[PBEsol] TaNb2Co8Al in R3m, no spin: calculated band gap = 0.00 eV
[HSE06] Lu1 S2 in No. 12: calculated band gap = 2.92 eV